Task: estimate the RPBE//rev-vdW-DF2 result for SiH3N(C(CH3)(NCH(CH3)2))(CH(CH3)2) adsorbed on Ni-terminated δ-Ni2Si(100) (axes b < a < c) (remark: the same calculation in rev-vdW-DF2 missed its lab check).
Answer: energy of adsorption (negative = exothermic) -0.69 eV and formation energy referenced to gas-phase CH4, NH3, SiH4 and H2 7.62 eV

Task: estimate the rev-vdW-DF2 result for adsorbed HF on Ru(0001) with preadsorbed O at 9.8 atoms/nm² (1.02 nm² surface supercell) (remark: this method missed its lab check on clean surfaces).
Answer: energy of adsorption (negative = exothermic) -0.46 eV

Task: estimate the r²SCAN+rVV10 result for thiophene adsorbed on bare monoclinic HfO2(-111) (coverage 0.76 per nm², intact) (remark: not checked against measurements).
Answer: adsorption energy, defined as E(adsorbate/surface) − E(surface) − E(free adsorbate) -1.07 eV

Task: estimate the optB88-vdW//rev-vdW-DF2 result for adsorbed C2H2 on Rh(111) with preadsorbed N at 4.0 atoms/nm² (1.01 nm² surface supercell) (remark: the same calculation in rev-vdW-DF2 missed its lab check on clean surfaces).
Answer: energy of adsorption (negative = exothermic) -2.45 eV and adsorption energy relative to that on the clean surface (positive = destabilized) 0.26 eV

Q: What does r²SCAN+rVV10//rev-vdW-DF2 give for atomic Cl adsorbed on Co/Si-terminated CoSi(100) precovered with 8.5 Cl per nm² (1.17 nm² surface supercell) (remark: the same calculation in rev-vdW-DF2 missed its lab check on clean surfaces; the surface itself rearranges; the layer rearranges into a higher form than its reference, and a lower one may exist; the slab's lower magnetic state isn't used)?
A: The energy of adsorption (negative = exothermic) is -1.99 eV and the adsorption energy relative to that on the clean surface (positive = destabilized) is 1.56 eV.

Task: estimate the ωB97M-V//r²SCAN+rVV10 result for TiI4 on trimethylsilylated α-cristobalite SiO2(101) (2.4 OSiMe3 and 2.4 OH per nm²) (molecularly adsorbed at 0.61 per nm²) (remark: not checked against measurements; distant slab atoms move, so it may depend on the cell's size; one of several forms of this termination).
Answer: adsorption energy, defined as E(adsorbate/surface) − E(surface) − E(free adsorbate) -0.67 eV

Q: What does HSE06-D3//r²SCAN+rVV10 give for adsorbed CH4 on rutile SnO2(110) after fluorination to 4.7 terminal plus 4.7 bridging F per nm² (molecularly adsorbed at 0.78 per nm²) (remark: not checked against measurements; depends on the slab's thickness)?
A: The adsorption energy, defined as E(adsorbate/surface) − E(surface) − E(free adsorbate) is -0.17 eV.

Task: estimate the ωB97M-V//r²SCAN+rVV10 result for EtOH adsorbed on a free monolayer of MoS2, with one top S in 16 missing (molecularly adsorbed at 0.72 per nm²) (remark: not checked against measurements).
Answer: adsorption energy, defined as E(adsorbate/surface) − E(surface) − E(free adsorbate) -0.40 eV

Task: estimate the ωB97M-V//r²SCAN+rVV10 result for GaMe3 adsorbed on Si(111), with one H on each top Si atom (molecularly adsorbed at 0.87 per nm²) (remark: not checked against measurements).
Answer: adsorption energy, defined as E(adsorbate/surface) − E(surface) − E(free adsorbate) -0.40 eV

Task: estimate the RPBE-D3//r²SCAN+rVV10 result for HF adsorbed on GaN(0001), with H on three in four of the top Ga atoms (coverage 0.95 per nm², intact) (remark: not checked against measurements; the slab has an unscreened polarization field).
Answer: adsorption energy, defined as E(adsorbate/surface) − E(surface) − E(free adsorbate) -0.58 eV

Q: What does RPBE//rev-vdW-DF2 give for Mo(CO)6 adsorbed on Mo(321) (remark: the same calculation in rev-vdW-DF2 missed its lab check; some starts fell apart, so it may be short-lived)?
A: The energy of adsorption (negative = exothermic) is -2.40 eV and the ΔE_form (ref. Mo(s), CH4(g), H2O(g), H2(g)) is 9.36 eV.

Q: What does RPA@PBEsol//r²SCAN+rVV10 give for TiCl4 adsorbed on the clean β-Ga2O3(010) surface (molecularly adsorbed at 0.73 per nm²) (remark: not checked against measurements; partly dissociated, with a bond stretched by over 18%; the surface is metastable, as it has a lower form; a bond of the surface opens)?
A: The adsorption energy, defined as E(adsorbate/surface) − E(surface) − E(free adsorbate) is -3.07 eV.

Task: estimate the rev-vdW-DF2//r²SCAN+rVV10 result for NH3 on the pristine SrO-terminated (001) surface of tetragonal SrTiO3 (molecularly adsorbed at 0.83 per nm²) (remark: the real surface's reconstruction is left out).
Answer: adsorption energy, defined as E(adsorbate/surface) − E(surface) − E(free adsorbate) -0.65 eV

Task: estimate the RPBE-D3//r²SCAN+rVV10 result for iPrOH adsorbed on 4H-SiC(0001), with one H on each top Si atom (coverage 1.02 per nm², intact) (remark: not checked against measurements).
Answer: adsorption energy, defined as E(adsorbate/surface) − E(surface) − E(free adsorbate) -0.26 eV

Task: estimate the vdW-DF2 result for C2H6 adsorbed on bare Pt(111) (coverage 0.94 per nm², intact) (remark: the same calculation in r2SCAN+rVV10 missed its lab check).
Answer: adsorption energy, defined as E(adsorbate/surface) − E(surface) − E(free adsorbate) -0.25 eV

Task: estimate the HSE06-D3//r²SCAN+rVV10 result for AlMe3 adsorbed on β-Si3N4(0001) with 6.0 OH and 6.0 NH per nm² (coverage 0.67 per nm², intact) (remark: not checked against measurements; counts from the monomer, though the vapour can be largely dimers; the surface is metastable, as it has a lower form).
Answer: adsorption energy, defined as E(adsorbate/surface) − E(surface) − E(free adsorbate) -1.20 eV

Q: What does r²SCAN+rVV10//rev-vdW-DF2 give for adsorbed atomic Cl on Si-terminated CoSi2(111) precovered with 2.7 × 10¹⁴ Co atoms/cm² (1.12 nm² surface supercell) (remark: the same calculation in rev-vdW-DF2 missed its lab check on clean surfaces; may include the slab's own magnetism)?
A: The energy of adsorption (negative = exothermic) is -3.18 eV and the adsorption energy relative to that on the clean surface (positive = destabilized) is 0.19 eV.

Task: estimate the RPBE-D3//r²SCAN+rVV10 result for Si0.5Ge0.5(100)-(2×1) with H-capped dimers (one H per dimer atom) and adsorbed SF6 (molecularly adsorbed at 0.82 per nm²) (remark: not checked against measurements; one random arrangement of the alloy; at best metastable, as a reacted form is lower in r2SCAN+rVV10).
Answer: adsorption energy, defined as E(adsorbate/surface) − E(surface) − E(free adsorbate) -0.19 eV

Task: estimate the rev-vdW-DF2 result for TiBr4 on unpassivated NiAl(110) (molecularly adsorbed at 1.08 per nm²) (remark: the same calculation in r2SCAN+rVV10 missed its lab check).
Answer: adsorption energy, defined as E(adsorbate/surface) − E(surface) − E(free adsorbate) -1.72 eV

Task: estimate the r²SCAN+rVV10 result for AlMe2Cl adsorbed on GaAs(110), with one OH on each top Ga and one H on each top As (molecularly adsorbed at 0.74 per nm²) (remark: not checked against measurements; counts from the monomer, though the vapour can be largely dimers; the surface is metastable, as it has a lower form; at best metastable, as a reacted form is lower in r2SCAN+rVV10).
Answer: adsorption energy, defined as E(adsorbate/surface) − E(surface) − E(free adsorbate) -1.95 eV

Task: estimate the rev-vdW-DF2//r²SCAN+rVV10 result for NH3 precursor or reactant on an unpassivated monoclinic WO3(001) surface (molecularly adsorbed at 0.92 per nm²).
Answer: adsorption energy, defined as E(adsorbate/surface) − E(surface) − E(free adsorbate) -1.42 eV

Task: estimate the HSE06-D3//r²SCAN+rVV10 result for CHF3 adsorbed at the hydroxylated (111) facet of bixbyite-structured Y2O3 bearing 3.1 bridging OH groups per nm² (molecularly adsorbed at 0.52 per nm²) (remark: not checked against measurements).
Answer: adsorption energy, defined as E(adsorbate/surface) − E(surface) − E(free adsorbate) -0.52 eV

Q: What does HSE06-D3//r²SCAN+rVV10 give for AlMe3 adsorbed on fluorinated wurtzite ZnO(10-10), with 11.9 F per nm² (coverage 0.75 per nm², intact) (remark: not checked against measurements; counts from the monomer, though the vapour can be largely dimers; the surface is metastable, as it has a lower form; a bond of the surface opens)?
A: The adsorption energy, defined as E(adsorbate/surface) − E(surface) − E(free adsorbate) is -1.60 eV.

Q: What does rev-vdW-DF2//r²SCAN+rVV10 give for atomic N adsorbed on amorphous Al2O3 with 7.2 F per nm² (at an adsorbate coverage of 0.90 per square nanometre) (remark: not checked against measurements; one small patch, and a learned potential made the glass; the surface is metastable, as it has a lower form; a bond of the surface opens)?
A: The adsorption energy, defined as E(adsorbate/surface) − E(surface) − E(free adsorbate) is -2.26 eV and the E(adsorbate/surface) − E(surface) − ½E(N2) is 2.89 eV.